Computed values

| formula | symmetry | functional | mean atomic volume [Å^3/atom] |
|---|---|---|---|
| Cs₃RhH₄ | #139 | DFT (r2SCAN) | 22 |
| Cs₂AgNiF₆ | #139 | r2SCAN+U | 16 |